Calculated properties

| crystal | space group | system | method | remark | formation energy per atom [eV atom⁻¹] | expt. |
|---|---|---|---|---|---|---|
| ordered Zr0.75Ti0.25O2 | I-42m | - | DFT (PBE) | doubtful: it includes the strain energy of another functional's geometry | -3.31 | - |
| TiCoBi | F-43m | - | r2SCAN meta-GGA | - | -0.29 | - |
| Mg3Br4Cl2 | - | ultrathin sheet | rev-vdW-DF2 | - | -1.73 | - |
| m-hafnium dioxide | - | - | r2SCAN+D3(BJ) | - | -3.84 | formation enthalpy -1144.7 kJ/mol (monoclinic, 298 K) |
| CaFCl | P63/mmc | - | SevenNet-0 (machine-learned potential) | - | -3.15 | - |
| MgSnO3 | C2/m | - | LAK | doubtful: it includes the strain energy of another functional's geometry | -2.33 | - |
| Ru2PAs | Pmn21 | - | DFT (PBEsol) | - | -0.44 | - |
| Cd3Ga2GeO8 | Cm | - | DFT (PBE) | - | -1.37 | - |
| SnZn3O4 | Cm | - | MACE-MPA-0 (machine-learned potential) | - | -1.41 | - |
| chalcopyrite ZnSnAs2 | I-42d | - | PET-OMAD-S+D3(BJ) (machine-learned potential) | - | -0.09 | formation enthalpy -58.6 kJ/mol, or -0.152 eV/atom |
| Ba3Al2Si2 | Immm | - | DFT (PBE) | doubtful: it includes the strain energy of another functional's geometry | -0.46 | - |
| NaLiO8Cl2 | Amm2 | - | DFT (PBE) | doubtful | -0.54 | - |
| ZrV2CN2 | P3m1 | - | r2SCAN meta-GGA | - | -1.08 | - |
| Ga2ScInN4 | Pmmm | - | RPBE | doubtful: it includes the strain energy of another functional's geometry | -0.15 | - |
| Sc5GaN6 | C2/m | - | DFT (PBEsol) | - | -1.74 | - |
| ordered Cs0.25Rb0.75H | Pm-3m | - | DFT (PBEsol) | - | -0.18 | - |